Calculated properties

m-hafnia, sulfur–titanium defect pair (S_{O}–Ti_{Hf}), ground-state configuration in each charge state; HSE06 (remark: not checked against measurements); formation energy change ΔE_form of the defect in charge state 0 for a -1.5% hydrostatic change in cell volume 209 meV; formation energy change ΔE_form of the defect in charge state 0 for a +1.5% hydrostatic change in cell volume -218 meV; strain-induced shift in formation energy under -2% in-plane biaxial strain on (001), charge state q = 0 46 meV; strain-induced shift in formation energy under +2% in-plane biaxial strain on (001), charge state q = 0 -209 meV; formation energy change ΔE_form of the defect in charge state 0 (uniaxial stress ∥ [100], -1% strain) 28 meV; formation energy change ΔE_form of the defect in charge state 0 (uniaxial stress ∥ [100], +1% strain) -32 meV
silicon (Si), antimony–chlorine defect pair (Sb_{Si}–Cl_{i}), ground-state configuration in each charge state; HSE06; formation energy change ΔE_form of the defect in charge state 0 for a -1.5% hydrostatic change in cell volume 268 meV; formation energy change ΔE_form of the defect in charge state 0 for a +1.5% hydrostatic change in cell volume -264 meV; change in defect formation energy at -2% biaxial strain in the (001) plane, most favorable orientation, charge state 0 389 meV; strain-induced shift in formation energy for the lowest-energy defect orientation, uniaxial stress along [110], -1% strain, q = 0 32 meV